Computed values

* SiGa in No. 194: PET-OMAD-S (machine-learned potential) relative total energy (I$\bar{4}$m2 phase taken as zero) 88.71 meV atom⁻¹
* ordered PbS$_{0.25}$Se$_{0.25}$Te$_{0.5}$ in No. 156: r2SCAN density ρ 6.313 g/cm^3, nearest-neighbor distance averaged over all atoms 2.967 Å, a-axis lattice constant 5.317 Å, c-axis lattice parameter 25.68 Å, mean Pb-site bond distance (CN = 4) 3.056 Å
* ordered GeS$_{0.2}$Te$_{0.8}$ in No. 139: PBE mean atomic volume 25.9 Å3/atom
* ordered Sn$_{0.625}$Si$_{0.375}$ in No. 8: AM05 mean atomic volume 28.8 Å3/atom
* ordered SnS$_{1.5}$Se$_{0.5}$ in No. 156: GW (G₀W₀@PBE) calculated bandgap energy 1.36 eV
* LaMnCo in No. 74: AM05 magnetic moment per atom 1.10 μB per atom
* alpha-AlPO$_{4}$, ε$_{biax}$ = -2.4% in the (11$\bar{2}$0) plane, all other strains zero: PBE calculated minimum direct band gap 5.785 eV
* FeI$_{2}$, two-dimensional crystal, under an in-plane biaxial strain of +2%: HSE06 (remark: not the ground state) magnetic moment per atom 1.33 μB per atom